At the r²SCAN+U level, rhombohedral BaNi4O8 (space group R-3m, no. 166) shows a critical temperature for antiferromagnetic order of 4.5 K, a mean-field critical temperature of 6.5 K, a ΘCW of -10 K and a total magnon bandwidth W_mag of 2.1 meV.